First-principles data

HfTiCAs (P6_3mc)
functional: DFT-r2SCAN
formation energy: -1.0 eV atom⁻¹

Pd15Cu4In (P4/mmm)
functional: DFT-r2SCAN
unscreened Drude plasma energy: 4.76 eV
minimum unscreened ħω_p over polarizations: 4.32 eV
−Re(ε)/Im(ε) at a wavelength of 633 nm: 0.66
α_s (opaque sample): 28 %
T_vis of a 10 nm film: 25 %
energy width ΔE of the hyperbolic window: 0.00 eV

C11H17F3N2O2 (P-1)
functional: r2SCAN+rVV10 shifted to the HSE06 gap
threshold energy for direct absorption of 1 per micrometer: 4.08 eV
calculated absorption onset relative to the band gap: 0.04 eV
threshold energy for direct absorption of 10 per micrometer: 4.28 eV
direct contribution to the absorption coefficient at 589 nm: 0.00 per μm
maximum theoretical PV efficiency for a 0.5-micrometer-thick absorber (direct absorption only): 0.0 %

BiInRuO6 (P-31c)
functional: DFT-r2SCAN
bandwidth of the spin-wave dispersion: 79 meV

YInSn (P3m1)
functional: DFT-r2SCAN
400–700 nm absorption cross section per volume of a sphere in water in the small-particle limit: 10 μm²/μm³
700–1350 nm absorption cross section per volume of a sphere in water in the small-particle limit: 5.1 μm²/μm³

Ba2LuCrO6 (Fm-3m)
functional: r2SCAN+U
cell volume per atom: 14 A^3/atom

Sr2CuAgAs2 (P-6m2)
functional: DFT-r2SCAN
B/G ratio: 1.52
speed of longitudinal sound waves: 4.37 km s⁻¹
v_t: 2.59 km s⁻¹
average elastic wave velocity v_m: 2.87 km s⁻¹
T_D: 297 K
amorphous limit of the lattice thermal conductivity: 0.64 W m⁻¹ K⁻¹

ordered Rb1.5Na0.5BeH4 (P-3m1)
functional: r2SCAN shifted to the HSE06 gap
ordinary-ray index of refraction at a wavelength of 589 nm: 1.67
refractive index n_c at 589 nm: 1.66

ordered YAlSn0.5Si0.5 (Amm2)
functional: DFT-r2SCAN
density of states at the Fermi energy including spin-orbit interaction: 0.28 per eV per atom

TbMn6Ge6 (P6/mmm)
functional: DFT-r2SCAN
modulus of rigidity: 96.4 GPa
tensile modulus: 233 GPa
ν: 0.21
density: 8.09 g/cc
bulk modulus: 132 GPa
universal anisotropy index (5G_V/G_R + K_V/K_R − 6): 0.12

Na2ThTeO6 (R-3)
functional: DFT-r2SCAN
in-plane (ab) hole effective mass: 1.9 m₀
hole effective mass along the c axis: 1.6 m₀

CeRh2As2 (P4/nmm)
functional: DFT-r2SCAN
saturation magnetization: 0.047 T
degree of spin polarisation at the Fermi energy: 8 %

Ti2TlC MAX phase
functional: DFT-r2SCAN
imaginary dielectric function ε_2 (interband only) at 0.5 eV: 23
imaginary dielectric function ε_2 (interband only) at 0.75 eV: 36
imaginary dielectric function ε_2 (interband only) at 1 eV: 31
imaginary dielectric function ε_2 (interband only) at 1.25 eV: 25
imaginary dielectric function ε_2 (interband only) at 1.5 eV: 24
imaginary dielectric function ε_2 (interband only) at 2 eV: 23

CH7ClCuN2O6 (Pnma)
functional: r2SCAN+rVV10
elastic constant C44: 7.1 GPa
elastic constant C55: 11.6 GPa
elastic constant C66: 10.2 GPa

UPdSi (Pnma)
functional: DFT-r2SCAN
Si 3p orbital occupancy per atom: 2.8
silicon 3p band centre (filled states only, Fermi level at zero): -2.81 eV

BaSrPdCu (R3m)
functional: r2SCAN+rVV10
imaginary dielectric function ε_2 (interband only) at 3 eV: 6.3
imaginary dielectric function ε_2 (interband only) at 5 eV: 2.7